Calculated properties

amorphous HfO₂ surface with an OH density of 6.7 nm⁻², reaction [C6H6N]* + ZrCl4 → Cl* + [C6H6N]ZrCl3 at a full inhibitor layer of aniline (bound by aniline + OH* → C6H6N* + H2O; 4.2 per nm²), less one molecule per cell,, surface cell area 1.19 nm²
functional: HSE06-D3(BJ)//r2SCAN+rVV10
remark: not checked against measurements; from a constrained structure, not a true saddle; one patch of a glass that a learned potential made; the constraint may raise the top; the products lie above the transition state
apparent activation energy relative to the separated reactants: -0.36 eV